Calculations on N-site C (C_N) (site 1 of 2) in β-silicon nitride (6.25% C-doped) with PBEsol yield a total magnetization of the cell of 1 μ_B and a maximum local spin moment of 0.349 μ_B.

Calculations on orthorhombic SnSi2Ge3 (Imm2) with PBEsol yield a transverse sound velocity vt of the polycrystalline aggregate of 3.183 km s⁻¹ and a Debye temperature from elastic constants of 366.4 K.

Calculations on neutral H at an interstitial site (H_i) in tetragonal Ga2Al2PSb3 (P-4m2) (32-site supercell) with PBEsol yield a maximum host-atom displacement of 0.677 Å.

Calculations on trigonal MoSi3C4 (P3m1) with MACE-MPA-0 (machine-learned potential) (remark: without LO-TO splitting) yield a highest optical phonon frequency at Γ of 809 1/cm.